Calculated properties

With r2SCAN, we obtain for hcp Ru Σ7 (21-30)[0001] symmetrical tilt grain boundary with In impurity (0.61 nm² per solute atom) (remark: not checked against measurements; the host has moments that may be an artifact) a FS segregation energy with the solute in its most stable site on either fracture surface, substitutional site in bulk Ru as zero (negative = bound) of -2.85 eV.